Calculated properties

formula	space group	case	theory	work function [eV]	observed
YScAl₂	P4/mmm, no. 123	(0 0 1) facet, terminated by Al over Sc	r2SCAN meta-GGA	4.01	-
Ru (elemental ruthenium)	P6₃/mmc, no. 194	(10-11) facet, terminated by half a layer of Ru over Ru and Ru	r2SCAN meta-GGA	4.78	Ru (hcp, P63/mmc): work function = 4.52 eV (photoelectric)
CaNiIn₂	Cmcm, no. 63	(0 1 0) facet, terminated by Ca over 2 In	r2SCAN meta-GGA	2.76	-
Sr3CuFe2O8	Pmmm	(100) surface, ending in Sr3O2 over CuFe2O6	r2SCAN meta-GGA	2.10	-
rocksalt holmium monoselenide	-	(1 1 1) facet, terminated by half a layer of Se over Ho	r2SCAN meta-GGA	4.36	-
purple plague (gold dialuminide)	Fm-3m, no. 225	(1 0 0) facet, terminated by 2 Al over Au	r2SCAN meta-GGA	3.74	-
LaPt₂Si₂	P4/nmm, no. 129	(1 0 1) facet, terminated by PtSi over PtSi and PtSi	r2SCAN meta-GGA	4.96	-
Ti₃B₂	P4/mbm, no. 127	(1 1 0) facet, terminated by 2 Ti over Ti	r2SCAN meta-GGA	3.19	-
La₂Pd₂AsPO₂	P4mm, no. 99	(1 0 1) facet, terminated by P over PdO	r2SCAN meta-GGA	4.21	-
Ni₄GeSi₃	Pm, no. 6	(0 0 1) facet, terminated by Ge over Ni	r2SCAN meta-GGA	4.56	-
Ba₂Rh₃IrGe₄	P-4m2, no. 115	(0 0 1) facet, terminated by half a layer of Ba over Ge and 2 Rh	r2SCAN meta-GGA	1.44	-
MgHf₂Zn₃	P4/mmm, no. 123	(1 0 1) facet, terminated by MgZn over HfZn	r2SCAN meta-GGA	3.96	-
La₃YAl₈	P3m1, no. 156	(10-11) facet, terminated by half a layer of La over LaAl	r2SCAN meta-GGA	2.91	-
In₂TeS₂	I4₁md, no. 109	(0 0 1) facet, terminated by half a layer of In over 2 S	r²SCAN+rVV10	5.93	-
UIrSi₃	I4mm, no. 107	(1 0 1) facet, terminated by half a layer of U over Si	r2SCAN meta-GGA	3.44	-
Y2MoCrSi2C	Cm	(100) surface, ending in Si over Cr	r2SCAN meta-GGA	4.40	-
LaMg₅Ir₂	Immm, no. 71	(0 1 1) facet, terminated by half a layer of Mg over Ir	r2SCAN meta-GGA	3.29	-
orthorhombic MnCoGe	-	(0 0 1) facet, terminated by Mn over Ge	r2SCAN meta-GGA	4.17	-
Sc₄CN	P2/m, no. 10	(1 0 1) facet, terminated by Sc over C	r2SCAN meta-GGA	2.95	-
Hf2Ge	I4/mcm	(101) surface, ending in Hf over Ge	r2SCAN meta-GGA	3.49	-
Sr₉In₃O₂	P-3m1, no. 164	(10-10) facet, terminated by half a layer of Sr over Sr	r2SCAN meta-GGA	2.63	-
Sr₂CaSn₅	Cmcm, no. 63	(0 0 1) facet, terminated by Sn over 2 Sr	r2SCAN meta-GGA	3.52	-
Y₂RhSi₃	P6₃/mmc, no. 194	(10-11) facet, terminated by Rh over 3 Si and 4 Y	r2SCAN meta-GGA	3.80	-
BaPt₄Si₄	I4/m, no. 87	(1 1 0) facet, terminated by Si over Pt	r2SCAN meta-GGA	4.38	-